When a single Ru adatom on S-covered Cu(100) (θ_S = 0.25 ML) is calculated with PBEsol (remark: the same calculation in r2SCAN+rVV10 missed its lab check on metal adatoms; functionals disagree on its spin; the added element's arrangement is assumed), the E_ads (vs. isolated atom, negative = bound) is -5.340 eV.
We ran r2SCAN+rVV10 on an adsorbed Cu monomer on a pseudomorphic Nb double layer on W(110) (remark: this method missed its lab check on metal adatoms; the added element's arrangement is assumed) and found that its E_ads (vs. isolated atom, negative = bound) is -3.762 eV.
When a single Ni adatom on a pseudomorphic monolayer Ni film on Ru(0001) is calculated with RPBE (remark: the same calculation in r2SCAN+rVV10 missed its lab check on metal adatoms; it's partly embedded in the top layer; the added element's arrangement is assumed), the E_ads (vs. isolated atom, negative = bound) is -3.093 eV.